DFT results

Calculations on Ru3As7P5 (P1) (ε = +3% along [010], all other strain components zero) with r2SCAN meta-GGA yield an energy relative to the unstrained cell of 11.08 meV/atom and a uniaxial stress, positive in tension of 6.512 GPa.
Calculations on ScYRb2SeS3 (Pm) with HSE06 hybrid DFT yield a density of 3.736 g/cm³, a mean distance to the nearest neighbour of 2.832 Å, a lattice constant a of 6.927 Å, a lattice constant b of 4.003 Å, a lattice constant c of 8.044 Å and a β of the conventional cell of 107.0 °.
Calculations on MnVCs2F6 (Fm-3m) with PBEsol+U yield a calculated band gap of 3.12 eV.
With PET-OMat-S (machine-learned potential), we obtain for Ga4HgZnAg2Sm2 (C222) a shear modulus (Hill average) of 30.13 GPa, a Young's modulus (Hill average) of 79.53 GPa, a Poisson's ratio (Hill average) of 0.320, a longitudinal speed of sound in a polycrystal of 3.639 km/s, a transverse speed of sound in a polycrystal of 1.873 km/s and an elastic Debye temperature of 228.1 K.
Calculations on Fe4W (I4/mmm) with r2SCAN meta-GGA yield a lattice constant a of 2.917 Å, a lattice constant c of 14.53 Å, a density of 10.94 g/cm³ and a mean distance to the nearest neighbour of 2.500 Å.
With HSE06+D3(BJ), we obtain for Re2MoS4Se2 (P-6m2) (remark: doubtful: the result may have an error that comes from the set-up or the analysis) a lowest optical phonon at the zone centre (negative if imaginary) of -208.6 cm⁻¹.
Calculations on Cl3F (Cmc21) with PBEsol+D3 (remark: without LO-TO splitting) yield a top optical phonon of 516 cm⁻¹.
Calculations on BrCl (Cmcm) with rVV10 yield a lattice constant a of 6.482 Å, a lattice constant b of 4.444 Å, a lattice constant c of 7.906 Å, a density of 3.364 g/cm³, a mean distance to the nearest neighbour of 2.446 Å and a mean distance from Cl to its 2 nearest neighbours of 2.446 Å.